First-principles data

formula	symmetry	case	theory	result
Sc2PN	R-3m, No. 166	-	DFT-r2SCAN	average volume per atom 14.7 Å³/atom
Ta2V3Mn	R-3m, No. 166	-	HSEsol	electronic density of states near the Fermi level (within about 0.2 eV) 0.276 states/eV per atom
ordered Ga0.25Al0.75P0.75Sb0.25	Cm, No. 8	at 2 GPa	GFN1-xTB (tight binding)	lowest optical phonon frequency at Γ (imaginary shown as negative) 22.21 cm^-1
ZrNb3Ti4Ge4	Amm2	-	DFT-r2SCAN	crystal density 7.034 g/cm3; avg. NN distance rNN 2.669 Å; a 5.236 Å; cell length b 5.235 Å; unit-cell edge length c 14.67 Å; mean separation ⟨d⟩ between niobium and its 5 closest neighbors 2.712 Å